Calculated properties

At the HSE06 level, orthorhombic BeZn<sub>2</sub>SSe<sub>2</sub> (Imm2, #44) shows a formation energy from the elements of -0.89 eV/atom.
According to r²SCAN, Cr3Au5 (Cmmm) (remark: not the ground state) has a formation energy from the elements of 0.00 eV/atom.
At the MS-B86bl level, rhombohedral Ru<sub>2</sub>PtNiAl<sub>4</sub> (R-3m, #166) (remark: doubtful: it includes the strain energy of another functional's geometry) shows a formation energy from the elements of -0.85 eV/atom.
According to LDA, In6GaBi (P4/mmm) (remark: doubtful: it includes the strain energy of another functional's geometry) has a formation energy from the elements of 0.03 eV/atom.
According to r²SCAN+SOC, hexagonal SrTe (P6<sub>3</sub>/mmc, #194) (remark: doubtful: it includes the strain energy of another functional's geometry) has a formation energy from the elements of -1.97 eV/atom.
At the PBEsol level, monoclinic Sc<sub>3</sub>Zn<sub>7</sub>Ga<sub>2</sub> (C2/m, #12) shows a formation energy from the elements of -0.32 eV/atom.
According to PET-OMAD-S+D3(BJ) (machine-learned potential), monoclinic Bi<sub>3</sub>SbS<sub>2</sub>Te<sub>4</sub> (Pm, #6) has a formation energy from the elements of -0.27 eV/atom.
According to revTPSS, monoclinic SrMg<sub>2</sub>Zn<sub>2</sub>O<sub>5</sub> (C2/m, #12) (remark: doubtful: it includes the strain energy of another functional's geometry) has a formation energy from the elements of -2.12 eV/atom.
At the PET-OMAD-S (machine-learned potential) level, monoclinic Ca<sub>3</sub>LaPt<sub>2</sub>Si<sub>2</sub> (Pm, #6) shows a formation energy from the elements of -0.84 eV/atom.
According to PBEsol, Co6PdNi (P3m1) has a formation energy from the elements of 0.06 eV/atom.
At the r²SCAN+rVV10 level, monoclinic Bi<sub>2</sub>In<sub>2</sub>STe<sub>5</sub> (P2/m, #10) (remark: doubtful: it includes the strain energy of another functional's geometry) shows a formation energy from the elements of -0.32 eV/atom.
According to r²SCAN, SnPb₅SeTeS₄ (Pm, no. 6) has a formation energy from the elements of -0.58 eV/atom.
At the MACE-MPA-0 (machine-learned potential) level, tetragonal Ir<sub>3</sub>RhCo<sub>4</sub>Al<sub>8</sub> (P4/mmm, #123) shows a formation energy from the elements of -0.79 eV/atom.
At the PBEsol level, PtCo2RuAl4 (I4/mmm) shows a formation energy from the elements of -0.73 eV/atom.
At the mBEEF level, triclinic RbGaBr<sub>6</sub> (P1, #1) (remark: doubtful: it includes the strain energy of another functional's geometry) shows a formation energy from the elements of -1.13 eV/atom.
According to PBEsol, orthorhombic CsZnAgS<sub>2</sub> (Cmme, #67) has a formation energy from the elements of -0.79 eV/atom.
According to r²SCAN, ZrNiSi (I4/mmm) has a formation energy from the elements of -0.87 eV/atom.
At the PBEsol level, Ta2Nb2Mn (I4/mmm) shows a formation energy from the elements of -0.08 eV/atom.
According to vdW-DF-C09, hexagonal TiSiO<sub>4</sub> (P6<sub>3</sub>mc, #186) (remark: doubtful: it includes the strain energy of another functional's geometry) has a formation energy from the elements of -2.89 eV/atom.
At the optB86b-vdW level, cubic TiSe<sub>2</sub> (Fd-3m, #227) (remark: doubtful: it includes the strain energy of another functional's geometry) shows a formation energy from the elements of -1.13 eV/atom.
According to PBEsol, tetragonal Mn<sub>2</sub>Co (I4<sub>1</sub>/amd, #141) (remark: not the ground state; doubtful) has a formation energy from the elements of -0.03 eV/atom.
According to optPBE-vdW, VCrCl4I2 (C2/m) (remark: not the ground state) has a formation energy from the elements of -1.17 eV/atom.
At the rMS-RPBEl level, La4InTe3 (I4/mmm) (remark: doubtful: it includes the strain energy of another functional's geometry) shows a formation energy from the elements of -1.38 eV/atom.
According to r²SCAN+rVV10, a two-dimensional (2D) nanosheet of orthorhombic InAlS<sub>3</sub> (Cmc2<sub>1</sub>, #36) (1 layer) has a formation energy from the elements of -1.05 eV/atom.
At the HSE06 level, triclinic Cu<sub>4</sub>Si<sub>2</sub>Te<sub>3</sub>Se<sub>3</sub> (P1, #1) shows a formation energy from the elements of -0.30 eV/atom.
According to AM05, orthorhombic Bi<sub>2</sub>OS<sub>2</sub> (Cmc2<sub>1</sub>, #36) (remark: doubtful: it includes the strain energy of another functional's geometry) has a formation energy from the elements of -0.60 eV/atom.
According to PET-OMat-S (machine-learned potential), Y₄SiSbTe₂ (P2/m) has a formation energy from the elements of -1.23 eV/atom.
According to HSE06, Nb2Te (C2/m) (remark: doubtful: it includes the strain energy of another functional's geometry) has a formation energy from the elements of -0.39 eV/atom.
According to PBEsol, cubic MgTiAuAg (F-43m, #216) has a formation energy from the elements of -0.31 eV/atom.
At the LDA level, HfZr2S3Se3 (R3) (remark: doubtful: it includes the strain energy of another functional's geometry) shows a formation energy from the elements of -1.59 eV/atom.
At the PET-OMat-S (machine-learned potential) level, tetragonal CuSn<sub>4</sub> (P4/nbm, #125) shows a formation energy from the elements of 0.01 eV/atom.
According to HSE06, monoclinic Y<sub>2</sub>AlN<sub>3</sub> (C2/m, #12) has a formation energy from the elements of -1.42 eV/atom.